Mg<sub>2</sub>ZrPt<sub>9</sub> (space group P4/mmm)
functional: r²SCAN
interband ε2 (3 eV): 14
interband ε2 (5 eV): 7.8